Simulation summary

With r²SCAN, we obtain for Th₅SiS₄ [Immm, orthorhombic] a shear modulus of elasticity of 43 GPa and an E of 115 GPa.
With r²SCAN+rVV10, we obtain for pseudowollastonite-type SrGeO₃ [C2/c, monoclinic] a shear modulus of elasticity of 39 GPa and an E of 99 GPa.
With r²SCAN, we obtain for MnPt₅ [P4/mmm, tetragonal] a shear modulus of elasticity of 85 GPa and an E of 228 GPa.
With r²SCAN, we obtain for NaCl-type CaTe (non-spin-polarized) a shear modulus of elasticity of 26.3 GPa and an E of 64.6 GPa.
Calculations on LiMg₂InTe₄ [I4̄2m, tetragonal] with r²SCAN+rVV10 yield a shear modulus of elasticity of 12 GPa and an E of 33 GPa.
Calculations on AlGeTe₃ [R3̄, rhombohedral] with r²SCAN+D4 yield a shear modulus of elasticity of 17 GPa and an E of 42 GPa.
With r²SCAN, we obtain for Co₂Ga₃ [P3̄m1, trigonal] a shear modulus of elasticity of 76 GPa and an E of 193 GPa.
With r²SCAN, we obtain for Y₃Si₆N₁₁ [P4bm, tetragonal] a shear modulus of elasticity of 102 GPa and an E of 251 GPa.
Calculations on Fe₂CuGe₂ [Pmma, orthorhombic] with r²SCAN yield a shear modulus of elasticity of 73 GPa and an E of 181 GPa.
With r²SCAN, we obtain for Ti₂PtGa [P4/mmm, tetragonal] a shear modulus of elasticity of 55 GPa and an E of 148 GPa.
With r²SCAN+U, we obtain for Bi₂FeGaO₆ [R3, rhombohedral] a shear modulus of elasticity of 40 GPa and an E of 107 GPa.
With r²SCAN, we obtain for BaPbO3 [Imma] a shear modulus of elasticity of 40 GPa and an E of 109 GPa.
Calculations on Ca3PbSe4 [R-3m] with r²SCAN yield a shear modulus of elasticity of 33 GPa and an E of 83 GPa.
With r²SCAN, we obtain for Ge₃Si₁₃ [P1, triclinic] a shear modulus of elasticity of 67 GPa and an E of 161 GPa.
With r²SCAN+rVV10, we obtain for CdZn₃Te₄ [P4̄3m, cubic] a shear modulus of elasticity of 21 GPa and an E of 55 GPa.
With r²SCAN, we obtain for NbAu [Cmme, orthorhombic] a shear modulus of elasticity of 31 GPa and an E of 87 GPa.
With r²SCAN, we obtain for TmZnAsO [P4/nmm, tetragonal] a shear modulus of elasticity of 40 GPa and an E of 104 GPa.
With r²SCAN, we obtain for Zn₅SeS₄ [I4̄, tetragonal] a shear modulus of elasticity of 35 GPa and an E of 90 GPa.
Calculations on MgHgSe2 [Pmn21] with r²SCAN+rVV10 yield a shear modulus of elasticity of 15 GPa and an E of 40 GPa.
Calculations on Li₂Co(CO₃)₂ [P2₁/c, monoclinic] with r²SCAN+U yield a shear modulus of elasticity of 32 GPa and an E of 83 GPa.
Calculations on CsAgZrTe₃ [Cmcm, orthorhombic] with r²SCAN+rVV10 yield a shear modulus of elasticity of 18 GPa and an E of 45 GPa.
With r²SCAN, we obtain for Ca2Cu7Al3 [P2/m] a shear modulus of elasticity of 47 GPa and an E of 122 GPa.
Calculations on AlGeSe3 [P-31m] with r²SCAN+rVV10 yield a shear modulus of elasticity of 19 GPa and an E of 49 GPa.
Calculations on Mg₃NiO₄ [Pm3̄m, cubic] with r²SCAN yield a shear modulus of elasticity of 130 GPa and an E of 314 GPa.